Simulation summary

Compound & Symmetry & System & Functional & Remark & Result \\
\hline
Co2AlSi2 & P-3m1 & - & PBEsol+SOC & - & density of states within about 0.4 eV of the Fermi level 0.333 states/eV per atom \\
Ba2Zn4AlSn3 & P-4m2 & neutral Sn-on-Zn antisite (site 1 of 3), 30-atom cell & r²SCAN+SOC & - & density of states within about 0.4 eV of the Fermi level 0.261 states/eV per atom \\
hafnium niobium carbide (Hf2Nb3C5) & C2/m & tantalum replacing niobium (TaNb) (site 1 of 2), on 1 of 9 sublattice sites & optB88-vdW & - & density of states within about 0.4 eV of the Fermi level 0.295 states/eV per atom \\
intermetallic MnCoPd3Ni3 & P4mm & - & AM05 & - & density of states within about 0.4 eV of the Fermi level 1.218 states/eV per atom; spin polarisation near the Fermi level -50.76 %; largest spin moment on one atom 3.496 μB \\
Mo3VS5Se3 & P3m1 & neutral S vacancy (site 2 of 5), 36-atom cell & DFT-r2SCAN & - & density of states within about 0.4 eV of the Fermi level 0.164 states/eV per atom; spin polarisation near the Fermi level -30.31 %; net spin moment of the cell 2.857 μB; largest spin moment on one atom 0.953 μB \\
Sc3SeS2 & Immm & neutral missing selenium atom (VSe), simulation box of 30 atoms & r²SCAN+SOC & - & density of states within about 0.4 eV of the Fermi level 0.565 states/eV per atom \\
Nb2Pt3S8Se2 & P-3m1 & - & HISS & - & density of states within about 0.4 eV of the Fermi level 0.244 states/eV per atom \\
intermetallic Pt8PdAl2 & C2/m & - & optB88-vdW & - & density of states within about 0.4 eV of the Fermi level 0.704 states/eV per atom \\
zirconium titanium niobium nitride (ZrTiNb2N4) & P3m1 & - & DFT-HSE06 & - & density of states within about 0.4 eV of the Fermi level 0.211 states/eV per atom \\
Zn & R-3m & cadmium on a lattice site (CdZn) (site 1 of 2), 8.33% Cd substitution & DFT-PBEsol & doubtful: the result may owe much to the strain of another method's geometry & density of states within about 0.4 eV of the Fermi level 0.207 states/eV per atom \\
chromium rhodium antimonide (CrRh2Sb) & I4/mmm & manganese replacing chromium (MnCr), on 1 of 8 sublattice sites & DFT-r2SCAN & - & density of states within about 0.4 eV of the Fermi level 0.489 states/eV per atom; spin polarisation near the Fermi level -7.16 %; net spin moment of the cell 0.750 μB; largest spin moment on one atom 4.132 μB \\
titanium niobium aluminum carbide (Ti3Nb2Al2C3) & R-3m & neutral missing carbon atom (VC) (next to 3 Nb and 3 Ti), simulation box of 40 atoms & DFT-HSE06 & - & density of states within about 0.4 eV of the Fermi level 0.299 states/eV per atom \\
intermetallic MnAl & P4/mmm & bismuth replacing manganese (BiMn), 6.25% Bi substitution & HISS & - & density of states within about 0.4 eV of the Fermi level 0.327 states/eV per atom; spin polarisation near the Fermi level -40.51 %; net spin moment of the cell 50.26 μB; largest spin moment on one atom 3.803 μB \\
Ni6Si7Ge & Pm & - & DFT (LDA) & - & density of states within about 0.4 eV of the Fermi level 0.323 states/eV per atom \\
zirconium niobium germanide (Zr3Nb2Ge3) & P63/mcm & neutral missing niobium atom (VNb), simulation box of 32 atoms & DFT-r2SCAN & - & density of states within about 0.4 eV of the Fermi level 0.516 states/eV per atom \\
V & Im-3m & cobalt on a lattice site (Co(V)), 6.25% Co substitution & DFT-PBEsol & - & density of states within about 0.4 eV of the Fermi level 1.405 states/eV per atom \\
intermetallic Mg3IrZn8 & Cm & neutral missing magnesium atom (VMg) (next to 1 Ir, 3 Mg and 12 Zn), simulation box of 36 atoms & DFT-r2SCAN & - & density of states within about 0.4 eV of the Fermi level 0.201 states/eV per atom \\
D022 TaAl3 & - & - & BLYP & - & density of states within about 0.4 eV of the Fermi level 0.179 states/eV per atom \\
intermetallic Mg2LaCo9 & R-3m & - & AM05 & - & density of states within about 0.4 eV of the Fermi level 1.269 states/eV per atom; spin polarisation near the Fermi level -63.39 %; largest spin moment on one atom 1.436 μB \\
ruthenium cobalt lead oxide (RuCoPbO6) & P312 & neutral lead interstitial (Pb(i)), simulation box of 27 atoms & DFT-r2SCAN & - & density of states within about 0.4 eV of the Fermi level 0.260 states/eV per atom; spin polarisation near the Fermi level -4.57 %; net spin moment of the cell 6.479 μB; largest spin moment on one atom 1.322 μB \\
intermetallic SrPtZn & P4/nmm & neutral missing strontium atom (VSr), simulation box of 24 atoms & r²SCAN+SOC & - & density of states within about 0.4 eV of the Fermi level 0.334 states/eV per atom \\
intermetallic BaCaZn & P4/mmm & - & WC & - & density of states within about 0.4 eV of the Fermi level 0.931 states/eV per atom \\
zirconium tantalum niobium nitride (ZrTaNb4N6) & P3m1 & neutral tantalum antisite on the zirconium site (TaZr), simulation box of 48 atoms & DFT-r2SCAN & - & density of states within about 0.4 eV of the Fermi level 0.236 states/eV per atom \\
intermetallic BaZnIn6 & P4/mmm & neutral hydrogen in an interstitial position (H(i)), simulation box of 32 atoms & DFT-PBEsol & - & density of states within about 0.4 eV of the Fermi level 0.297 states/eV per atom \\
molybdenum copper telluride (MoCu3Te4) & P-43m & iodine replacing tellurium (ITe), on 1 of 16 sublattice sites & r²SCAN+SOC & - & density of states within about 0.4 eV of the Fermi level 0.718 states/eV per atom \\
hafnium telluride (HfTe3) & P21/m & iodine replacing tellurium (ITe) (site 1 of 3), on 1 of 24 sublattice sites & r²SCAN+D3(BJ) & - & density of states within about 0.4 eV of the Fermi level 0.273 states/eV per atom \\
intermetallic Ta3Au & P4/mmm & neutral tantalum antisite on the gold site (TaAu), simulation box of 32 atoms & LAK & - & density of states within about 0.4 eV of the Fermi level 0.796 states/eV per atom \\
body-centered cubic Au & - & beryllium on a lattice site (BeAu), on 1 of 32 sublattice sites & DFT-PBEsol & - & density of states within about 0.4 eV of the Fermi level 0.286 states/eV per atom \\
hafnium zirconium nickel germanide (HfZrNi2Ge4) & P4mm & - & DFT-r2SCAN & - & density of states within about 0.4 eV of the Fermi level 0.601 states/eV per atom \\
intermetallic Ti2MoRu & P4/mmm & neutral missing molybdenum atom (VMo), simulation box of 32 atoms & r²SCAN+D3(BJ)-ATM+SOC & - & density of states within about 0.4 eV of the Fermi level 0.888 states/eV per atom \\
palladium platinum germanide (PdPtGe) & P63mc & aluminum replacing germanium (AlGe), on 1 of 12 sublattice sites & r²SCAN+D3(BJ) & - & density of states within about 0.4 eV of the Fermi level 0.322 states/eV per atom \\
Sr10Bi4O3 & I4/mmm & - & DFT-HSE06 & - & density of states within about 0.4 eV of the Fermi level 0.363 states/eV per atom \\